* Ti6InSb2 (P-62m), (10-10) surface, 12.5 Å film: GGA-PBEsol work function 4.0 eV
* (100) BaNiGe surface (Pnma), 11.7 Å film: optB88-vdW (remark: doubtful: it includes the strain energy of another functional's geometry) surface energy 0.8 J/m2
* (100) CaTiN2 surface (Pmmn), 9.0 Å film: DFT-LDA ionization energy 4.0 eV
* V2Nb3Ta2C7 (R3m), substitutional N on the C site (N_C) (site 5 of 7), 14.3% N: r²SCAN density of states within about 0.4 eV of the Fermi level 0.444 states/eV per atom
* Ta4Nb4Co (I4/mmm): HSE density of states within about 0.4 eV of the Fermi level 0.759 states/eV per atom, energy of mixing from Ta8Co and Nb8Co in the I4/mmm structure 28.31 meV/atom
* Cr2RhN (R3m): SCAN+rVV10 computed band gap 0.0 eV
* (100) BeZn3S4 surface (I-42m), 10.5 Å film: DFT-LDA (remark: doubtful: it includes the strain energy of another functional's geometry) surface energy 1.7 J/m2
* Co3Si (Pm-3m), neutral missing Si atom (v_Si), 32-atom cell: TM (remark: doubtful) net spin moment of the cell 29.55 μB
* Co2NiCuAl4 (Amm2), neutral N interstitial defect (N_i), 32-atom cell: r²SCAN density of states within about 0.4 eV of the Fermi level 0.454 states/eV per atom
* (0001) nickel stannate surface (R-3), 9.2 Å film: SOGGA computed band gap 0.2 eV
* Ti3WMo2B4 (Amm2), neutral missing B atom (v_B) (site 1 of 3), 30-atom cell, from the pure elements: r²SCAN formation energy 2.9 eV
* Sn2Te2Se (R-3m), sheet, 1 layer: r2SCAN+rVV10 (remark: doubtful: the k-mesh, or the interpolation on it, may be too coarse) density of states within about 0.2 eV of the Fermi level 0.419 states/eV per atom
* Co3Ni (R-3m): OFR2 density of states within about 0.2 eV of the Fermi level 1.039 states/eV per atom, mean Fermi velocity 3.138 10⁵ m/s, spin polarisation near the Fermi level -71.68 %, largest spin moment on one atom 1.720 μB
* Ca2IrB (R3m), neutral missing Ir atom (v_Ir), 28-atom cell: vdW-DF density of states within about 0.4 eV of the Fermi level 0.603 states/eV per atom
* Ta2Mo3 (P4/mmm), substitutional Nb on the Mo site (Nb_Mo) (site 2 of 4), 16.7% Nb: LDA+SOC density of states within about 0.4 eV of the Fermi level 0.749 states/eV per atom
* (110) Ru3ZnSi2 surface (P4/mmm), 8.2 Å film: MS-PBEl (remark: doubtful: it includes the strain energy of another functional's geometry) surface energy 2.1 J/m2
* In5GaAs2Sb4 (Cm), Ti substituting for In (site 2 of 5), 1 in 15: PBEsol+SOC (remark: doubtful: the moment doesn't fit the electron count, so bands are partly filled on this k-mesh) net spin moment of the cell 0.838 μB, largest spin moment on one atom 0.723 μB, largest orbital moment on one atom, in size 0.014 μB
* (100) PbSbO2I surface (Cmcm), 8.6 Å film: HISS ionization energy 6.8 eV
* Ca3Y3AsP2S3 (Cm): PET-MAD-S 1.6 (machine-learned potential) transverse speed of sound in a polycrystal 3.468 km/s, elastic Debye temperature 397.0 K
* LaB2C (R-3m): HSE density of states within about 0.4 eV of the Fermi level 0.226 states/eV per atom
* Ca3BSbO3 (P63/mmc): HSE computed widest gap near the Fermi level 2.885 eV, computed gap between filled and empty levels 2.885 eV
* Zr8Al3In (Imm2): MACE-MPA-0 (machine-learned potential) shear modulus (Hill average) 51.76 GPa, Young's modulus (Hill average) 133.5 GPa, highest zone-centre vibration of the computed cell 290.1 cm⁻¹, energy of mixing from Zr2In and Zr2Al in the P63/mmc structure 6.499 meV/atom, Poisson's ratio (Hill average) 0.289, longitudinal speed of sound in a polycrystal 5.341 km/s
* (10-10) MgCu3Zn2 surface (P63/mmc), 7.2 Å film: PET-OMat-S (machine-learned potential) surface energy 1.3 J/m2
* ThPo2Br2 (C2/m), S substituting for Br, 1 in 12: N12 density of states within about 0.4 eV of the Fermi level 0.203 states/eV per atom